Simulation summary

[PET-OMAD-S (machine-learned potential)] WMoO6 (space group I4/mmm), at 7.5 GPa: cell volume per atom = 13 A^3/atom